Calculated properties

compound, system, method, mean net Bader charge of Mg [e], mean net Bader charge of Hf [e], mean net Bader charge of O [e]
"polar orthorhombic (Pca21) HfO2 with Mg on 3.12% of the cation sites, compensating vacancies on 1.56% of the O sites and uncompensated vacancies on 3.12% of the O sites", "stress-free, one quasi-random Hf31MgO61 cell", r2SCAN+rVV10, 1.77, 2.65, -1.37